Calculated properties

Formula	Functional	Activation barrier from the separately adsorbed reactants [eV]
Br* + NH3* → HBr* + NH2* on Si-terminated Mo5Si3(110)	RPBE//rev-vdW-DF2	1.55